Computed values

We ran r2SCAN on orthorhombic WMnYO6 [Pna21, #33] and found that its elastic shear modulus is 88 GPa and its Young's modulus E is 225 GPa.